Calculated properties

binary-encounter-Bethe (BEB) theory on G0W0 levels//ωB97X-D3(BJ) gives gaseous In(OAc)3 (name: tris(acetato)indium) (remark: not checked against measurements) an electron-impact TICS at 12 eV of 0.301 Å², an electron-impact TICS at 15 eV of 2.08 Å², an electron-impact TICS at 20 eV of 7.14 Å², an electron-impact TICS at 30 eV of 15.5 Å², an electron-impact TICS at 50 eV of 23.8 Å² and an electron-impact TICS at 70 eV of 26.5 Å².